Calculated properties

At the r2SCAN meta-GGA level, Bi2Hf3Sb (space group #63) shows a density of 12.40 g/cm³, an energy above competing phases of -11 meV/atom, a cohesive energy of 4.75 eV/atom and a states at Fermi level of 0.47 per eV per atom.

According to r²SCAN+rVV10, AsPSiZn (space group #24) has a density of 4.15 g/cm³, an energy above competing phases of 8 meV/atom and a cohesive energy of 3.60 eV/atom.

At the r²SCAN+rVV10 level, AgCa2O6Sb (space group #14) shows a density of 5.22 g/cm³, an energy above competing phases of 47 meV/atom and a cohesive energy of 4.77 eV/atom.

When La2Mo3O12 (C2/c) is measured, the density is 4.77 g/cm³ (given as specific gravity). At the r²SCAN+U level, lanthanum(III) molybdate (space group #15) shows a density of 4.87 g/cm³ and an energy above competing phases of -6 meV/atom.

At the r²SCAN+rVV10 level, Br8CdK6 (space group #225) shows a density of 3.02 g/cm³, an energy above competing phases of 18 meV/atom and a cohesive energy of 3.03 eV/atom.

At the r2SCAN meta-GGA level, Cu2La (space group #191) shows a density of 7.13 g/cm³, a cohesive energy of 4.10 eV/atom and a states at Fermi level of 0.578 per eV per atom.

At the r²SCAN+rVV10 level, AuIn3P2Te2 (space group P-4m2) shows a density of 6.15 g/cm³, an energy above competing phases of 66 meV/atom and a cohesive energy of 3.25 eV/atom.

According to r²SCAN+rVV10, N11Sc3Si6 (space group #100) has a density of 3.38 g/cm³, an energy above competing phases of 147 meV/atom and a cohesive energy of 6.18 eV/atom.

In experiments on Ba3(PO4)2 (R-3m), the density is 5.25 g/cm³. According to r2SCAN meta-GGA, Ba3(PO4)2 (space group R-3m) (no spin) has a density of 5.22 g/cm³ and a cohesive energy of 5.89 eV/atom.

According to r2SCAN meta-GGA, CoIrBe2 (space group Fm-3m) has a density of 11.15 g/cm³, an energy above competing phases of 40 meV/atom, a cohesive energy of 5.28 eV/atom and a states at Fermi level of 0.26 per eV per atom.

At the r²SCAN+rVV10 level, K2Te4Zn3 (space group #72) shows a density of 4.69 g/cm³, an energy above competing phases of 20 meV/atom and a cohesive energy of 2.67 eV/atom.

Experiment gives CdAs2 (I4122) a density of 5.64 g/cm³ (tetragonal). According to r2SCAN meta-GGA, cadmium diarsenide (space group #98) has a density of 5.71 g/cm³, an energy above competing phases of -31 meV/atom and a cohesive energy of 2.41 eV/atom.

At the r²SCAN+rVV10 level, α-silver(II) sulfate (space group #15) shows a density of 4.48 g/cm³, an energy above competing phases of -20 meV/atom and a cohesive energy of 3.99 eV/atom.

According to r2SCAN meta-GGA, Ag2GeO3 (space group P212121) has a density of 6.50 g/cm³, an energy above competing phases of 15 meV/atom and a cohesive energy of 4.00 eV/atom.

At the r2SCAN meta-GGA level, LaNi5Zn7 (space group Imm2) shows a density of 8.19 g/cm³, an energy above competing phases of 43 meV/atom, a cohesive energy of 3.15 eV/atom and a states at Fermi level of 0.40 per eV per atom.

According to r²SCAN+D4, MoS4Ta (space group #6) has a density of 5.94 g/cm³ and an energy above competing phases of 9 meV/atom.

According to r2SCAN meta-GGA, ordered In0.5Al0.5Se (space group #140) has a density of 4.84 g/cm³, an energy above competing phases of -47 meV/atom, a cohesive energy of 3.61 eV/atom and a states at Fermi level of 0.06 per eV per atom.

When SiAs2 (Pbam) is measured, the density is 4.3 g/cm³. According to r2SCAN meta-GGA, pyrite-type SiAs2 (space group Pa-3) has a density of 5.32 g/cm³, an energy above competing phases of 146 meV/atom, a cohesive energy of 3.44 eV/atom and a states at Fermi level of 0.15 per eV per atom.

According to r2SCAN meta-GGA, BiLi5O5 (space group #12) has a density of 4.64 g/cm³, an energy above competing phases of -1 meV/atom and a cohesive energy of 3.97 eV/atom.

Experimentally, ScSb (Fm-3m) has a cohesive energy of 774 kJ/mol, or 4.01 eV per atom (heats of formation). At the r²SCAN+rVV10 level, NaCl-type scandium antimonide shows a density of 5.50 g/cm³, an energy above competing phases of -199 meV/atom, a cohesive energy of 4.64 eV/atom and a states at Fermi level of 0.15 per eV per atom.

At the r2SCAN meta-GGA level, Gd2Ni7 (space group R-3m) shows a density of 9.59 g/cm³, an energy above competing phases of -2 meV/atom, a cohesive energy of 4.82 eV/atom and a states at Fermi level of 0.78 per eV per atom.

At the r2SCAN meta-GGA level, FePrSi2 (space group #63) shows a density of 5.81 g/cm³, an energy above competing phases of -5 meV/atom and a states at Fermi level of 0.38 per eV per atom.

As measured, ZnSiO3 (ilmenite, R-3) has a density of 5.253 g/cm³ (X-ray density, powder X-ray diffraction). At the r2SCAN meta-GGA level, monoclinic zinc metasilicate pyroxene shows a density of 4.24 g/cm³, an energy above competing phases of 28 meV/atom and a cohesive energy of 5.40 eV/atom.

According to r²SCAN+rVV10, S2Sc3Te2 (space group #166) has a density of 4.64 g/cm³, an energy above competing phases of 118 meV/atom, a cohesive energy of 5.15 eV/atom and a states at Fermi level of 0.26 per eV per atom.